{"compound": "amorphous In-Ga-O with In:Ga = 2:1", "system": "In atom (bonded to 6 O; 3.70 Å from the defect) at an O vacancy with one H 4.4 Å away (charge +1; as H on metal; the missing O was bonded to 1 In and 2 Ga; the metals nearest to the vacant site are Ga at 2.1 Å, Ga at 2.5 Å, In at 2.7 Å, In at 3.1 Å and Ga at 3.2 Å)", "method": "HSE06 on r²SCAN geometries", "remark": "such values missed their lab check, which had only other elements; a learned potential made the glass", "quadrupole coupling C_Q of ¹¹⁵In [MHz]": -130}